DFT results

Al₃PAsSb [P3m1] was studied in PET-OMat-S (machine-learned potential) (remark: without LO-TO splitting), where its top optical phonon equals 408 cm⁻¹.